1. Mg₂SiS₄ (space group Fd3̄m, No. 227): PBEsol volume 18.5 Å³ per atom
2. RhAuS₂ (space group R3̄m, No. 166): HSE06 formation energy -0.59 eV per atom
3. Al₃Ga₂InSb₆ (space group P3m1, No. 156), at 1 GPa: LDA volume 28.9 Å³ per atom
4. Ga₂CS (space group I4̄2d, No. 122), -3.6% biaxial strain in the (100) plane: PBEsol+D3(BJ) energy relative to the unstrained cell 24.93 meV/atom, mean in-plane stress, positive in tension -7.419 GPa
5. Y2SbTe (space group R3m): rSCAN formation energy -1.46 eV per atom
6. Sn₂Hg₃Se₄Te (space group R3m, No. 160): PET-OMAD-S (machine-learned potential) volume 24.9 Å³ per atom
7. Cr₂Ti₂C₃ (space group C2/m, No. 12): PBEsol density of states within about 0.2 eV of the Fermi level 0.656 states/eV per atom, shear modulus (Hill average) 135.3 GPa, Young's modulus (Hill average) 337.9 GPa, Poisson's ratio (Hill average) 0.248, longitudinal speed of sound in a polycrystal 8.576 km/s, transverse speed of sound in a polycrystal 4.962 km/s
8. AuRb₂Cl (space group Cmcm, No. 63): HSE06 lowest optical phonon at the zone centre (negative if imaginary) 24.72 cm⁻¹
9. PbGe₄SiN₈ (space group R3m, No. 160): HISS computed smallest direct gap 2.572 eV
10. KCsBrI (space group R3m, No. 160), +1% uniaxial strain along [0001]: PBEsol lowest optical phonon at the zone centre (negative if imaginary) 52.59 cm⁻¹, mean electronic relative permittivity 2.812, long-wavelength refractive index (mean over directions) 1.677, birefringence (extraordinary less ordinary index) 0.008
11. BaGa (space group Imma): r²SCAN density of states within about 0.2 eV of the Fermi level 0.647 states/eV per atom, mean Fermi velocity 4.319 10⁵ m/s, Drude plasma energy (mean over directions) 3.327 eV, resistivity times mean free path, ρλ (mean over directions) 21.93 10⁻¹⁶ Ω m²
12. Ga₆N₂P₃As (space group P3m1, No. 156): PBEsol (remark: without LO-TO splitting) highest zone-center phonon 604 cm⁻¹
13. AlRuW₂ (space group Cmmm, No. 65): HISS computed band gap 0.00 eV
14. wurtzite aluminum phosphide, at 0.5 GPa: r²SCAN volume 20.4 Å³ per atom
15. Cd₅S₂SeTe₂ (space group R3m, No. 160): HSE06 computed band gap 0.83 eV
16. Ge₃C (space group R3̄m, No. 166), +2.4% biaxial strain in the (0001) plane: PBEsol computed band gap 0.00 eV
17. TiCu₄Te₄ (space group I4̄2m, No. 121): BEEF-vdW formation energy -0.29 eV per atom
18. ZrBi₂SrO₆ (space group R3̄, No. 148): MACE-MPA-0 (machine-learned potential) shear modulus (Hill average) 39.43 GPa, Young's modulus (Hill average) 100.7 GPa, elastic constant C11 143.6 GPa, elastic constant C12 74.36 GPa, elastic constant C13 28.97 GPa, elastic constant C33 133.1 GPa
19. MgCaBa₂C₄O₁₂ (space group Pm, No. 6): HSE06 computed smallest direct gap 6.671 eV
20. Mg2HfIn (space group P4/mmm): SOGGA11 density of states within about 0.2 eV of the Fermi level 0.451 states/eV per atom, mean Fermi velocity 5.231 10⁵ m/s, shear modulus (Hill average) 39.07 GPa, Young's modulus (Hill average) 96.07 GPa, elastic constant C11 100.8 GPa, elastic constant C12 53.13 GPa
21. ZnCd₂MgO₄ (space group R3m, No. 160): PBEsol shear modulus (Hill average) 22.93 GPa, Young's modulus (Hill average) 64.41 GPa, elastic constant C11 145.9 GPa, elastic constant C12 85.94 GPa, elastic constant C13 88.54 GPa, elastic constant C33 210.2 GPa
22. BaPtSn3 (space group I4mm): r²SCAN+rVV10 density of states within about 0.2 eV of the Fermi level 0.316 states/eV per atom
23. ordered AuBr₀.₅I₀.₅ (space group P4̄2₁m, No. 113): LDA volume 27.4 Å³ per atom
24. ZnSnMg₂O₄ (space group Pmm2, No. 25): RPA@r²SCAN (remark: doubtful: it includes the strain energy of another functional's geometry) formation energy -2.04 eV per atom